Simulation summary

At the r²SCAN+rVV10 level, an orthorhombic Hf3AlN(001)/monoclinic Ga2Se3(010) junction (remark: this method failed a lab check: work of separation) shows a work of separation of 2.30 J/m².

According to r²SCAN+rVV10, a CaCu5-type ThIr5(11-21)/cubic BAs(110) junction (remark: this method failed a lab check: work of separation) has a work of separation of 3.11 J/m².

At the r2SCAN level, Fe4Co3B2 (P4/mmm) shows a shear modulus of 101 GPa and a Young's modulus of 261 GPa.

According to r²SCAN+rVV10, a rutile IrO2(110)/orthorhombic BaTiO3(100) junction has a shortest distance across of 1.91 Å and an interface dipole of 0.646 eV.

At the HSE06 + spin-orbit coupling level, the In0.125Ga0.875As0.25Sb0.75/In0.4375Al0.5625As0.5625Sb0.4375 interface on InAs(001) shows an electron barrier from the first layer into the second of 0.312 eV, a hole barrier from the first layer into the second of 0.463 eV, a theoretical first layer's gap of 0.344 eV and a theoretical second layer's gap of 1.12 eV.

At the r²SCAN+rVV10 level, a hexagonal MoS2(0001)/rhombohedral Al2O3(0001) junction, fit 2 shows a work of separation of 0.472 J/m², a shortest distance across of 2.68 Å and an interface dipole of -0.386 eV.

At the r2SCAN level, the Na/Ge(001) interface shows an interface energy of -0.0963 J/m².

According to r²SCAN+rVV10 with HSE06 band edges, a Bi2Te2Se/GeH heterobilayer has an electron barrier from the lower sheet into the upper of -1.81 eV.